Compound  Space group  Case  Theory  Result
TaNb2Ti2N5  P3m1  -  DFT (PBEsol)  density of states within about 0.2 eV of the Fermi energy 0.491 states/eV per atom; G_VRH 201.2 GPa; Hill Young's modulus E_H 497.3 GPa; C11 584.1 GPa; C12 187.6 GPa; C13 123.8 GPa
LiNiAl2  Fm-3m  -  MS0  density of states within about 0.2 eV of the Fermi energy 0.242 states/eV per atom; avg. Fermi velocity v_F 9.598 10⁵ m/s
Ag7Cu  Fmmm  -  hybrid DFT (HSE06)  density of states within about 0.2 eV of the Fermi energy 0.251 states/eV per atom
RuNi2Cu  P-6m2  -  DFT (PBEsol)  density of states within about 0.2 eV of the Fermi energy 1.061 states/eV per atom; avg. Fermi velocity v_F 3.221 10⁵ m/s; G_VRH 92.61 GPa; Hill Young's modulus E_H 245.2 GPa; C11 375.2 GPa; C12 176.3 GPa
YNiZn4  P-6m2  -  AM05  density of states within about 0.2 eV of the Fermi energy 0.564 states/eV per atom
ScTe  P63/mmc  under biaxial strain of +1.6% in the (0001) plane  DFT (r2SCAN)  density of states within about 0.2 eV of the Fermi energy 0.605 states/eV per atom; strain-induced change in total energy 3.481 meV/atom; average in-plane stress (σ_xx + σ_yy)/2 (tensile > 0) 1.379 GPa
Zr4Si2CN  P-3m1  -1.5% biaxial strain in the (0001) plane  DFT (PBEsol)  density of states within about 0.2 eV of the Fermi energy 0.338 states/eV per atom; strain-induced change in total energy 5.929 meV/atom; average in-plane stress (σ_xx + σ_yy)/2 (tensile > 0) -4.214 GPa
AgCu2Ti  I-4m2  -  DFT (LDA)  density of states within about 0.2 eV of the Fermi energy 0.827 states/eV per atom; avg. Fermi velocity v_F 2.774 10⁵ m/s